DFT results

| Formula | Symmetry | System | Method | Remark | Result |
|---|---|---|---|---|---|
| tetragonal CdSn4Te5 | I4/m | - | PBEsol | - | lowest ω_opt(Γ) (< 0 if imaginary) 17.13 cm⁻¹ |
| rhombohedral Nb3VTe8 | R-3m | sheet, layer count 1 | rVV10 | not the ground state | mean nearest-neighbor separation 2.801 angstrom; thickness between the outermost atoms 3.726 angstrom; cell parameter a 7.439 angstrom |
| tetragonal ZrNbGa(100) surface | I4/mmm | 7.6 Å thin film | SevenNet-0 (machine-learned potential) | - | surface formation energy 1.9 J m⁻² |
| PdSnS | Pca21 | neutral Sn interstitial, 24-atom cell, from the pure elements | MS0 | doubtful: it includes the strain energy of another functional's geometry | defect formation energy 4.1 eV |
| tetragonal TaPd(110) surface | P4/mmm | 3.9 Å thin film | AM05 | - | DOS near E_F (about ±0.2 eV) 1.021 states/eV per atom |
| triclinic In2AsSb | P1 | Vac(Sb)⁰ defect (site 1 of 2), supercell of 32 atoms | r2SCAN | - | net μ_spin per cell 0.990 μ_B; largest single-site spin moment (m_max) 0.157 μ_B |
| orthorhombic BaSn2O3 | Pca21 | Vac(Sn)⁰ defect (site 2 of 2), 24-atom cell, μ_i = μ_i(pure element) | LDA | doubtful: it includes the strain energy of another functional's geometry | defect formation energy 2.7 eV |
| orthorhombic Ag2BiSbSe4(110) surface | Imma | 14.3 Å thin film | r2SCAN | - | E_vac − E_CBM 4.0 eV |
| L12 ScGa3 | Pm-3m | Sn(Ga) defect, 1 out of 24 | r2SCAN | - | substitution energy E_sub 0.7 eV |
| orthorhombic Fe5B2 | Cmmm | - | PBEsol | - | polycrystalline longitudinal elastic wave velocity v_l 7.367 km s⁻¹; transverse acoustic velocity v_T in polycrystalline form 4.204 km s⁻¹; elastic-constant Debye temperature T_D 662.8 K |
| Hf2WSi2 | P4/mbm | (100) surface, 9.9 Å film | HSE06 | - | DOS near E_F (about ±0.2 eV) 0.568 states/eV per atom |
| tetragonal Rh3NiZn4 | P4/mmm | Mn(Ni) defect, 1 out of 4 | PET-OMat-S (machine-learned potential) | - | substitution energy E_sub 0.4 eV |
| orthorhombic CaTi2O4 | Cmcm | Cl(O) defect (next to 2 Ca and 3 Ti), 1 out of 24 | r2SCAN+rVV10 | - | substitution energy E_sub 4.8 eV |
| tetragonal Pd4Cu | I4/mmm | - | r2SCAN | - | DOS near E_F (about ±0.2 eV) 1.560 states/eV per atom |
| cubic Mg3Gd | Fm-3m | - | optB86b-vdW+U+SOC | not the ground state | DOS near E_F (about ±0.2 eV) 0.465 states/eV per atom; largest single-site spin moment (m_max) 6.950 μ_B; maximum absolute m_orb over all atomic sites 0.006 μ_B |
| tetragonal CrAu12In3 | P4/mmm | O(i)⁰ defect, supercell of 32 atoms | HSE06 | - | net μ_spin per cell 8.295 μ_B; largest single-site spin moment (m_max) 4.071 μ_B |
| V2MoAl | Ama2 | - | HSE06 | - | calculated E_g 0.0 eV |
| SiP | R3m | sheet, 4 layers | HSE06+D3 | - | mean nearest-neighbor separation 2.253 angstrom; thickness between the outermost atoms 27.79 angstrom; mean interlayer d-spacing 7.812 angstrom |
| trigonal In2Al4As5Sb | P3m1 | Ga(Al) defect (site 2 of 4), 1 out of 16 | B3LYP | - | calculated largest eigenvalue gap in the neighborhood of the Fermi level 1.214 eV; calculated HOMO-LUMO gap 1.214 eV |
| trigonal Ga5AlN3As3(10-10) surface | P31m | 16.0 Å thin film | GAM | - | vacuum work function 4.1 eV |
| rhombohedral Fe2Co3Ni2(11-20) surface | R3m | 3.7 Å thin film | r2SCAN+rVV10 | doubtful: it includes the strain energy of another functional's geometry | surface formation energy 2.7 J m⁻² |
| monoclinic Y3GeTe2 | C2/m | - | r2SCAN | - | DOS near E_F (about ±0.4 eV) 0.322 states/eV per atom |
| In3PAs2 | P21 | neutral As vacancy (site 1 of 2), 24-atom cell | r2SCAN | - | average displacement of first-nearest-neighbor atoms away from the defect site -0.175 angstrom; largest host-atom relaxation distance 0.590 angstrom |
| trigonal Hf3ZrSe7Te | P3m1 | Cl(Se) defect (site 5 of 7), 1 out of 21 | r2SCAN+D3(BJ) | - | substitution energy E_sub -0.3 eV |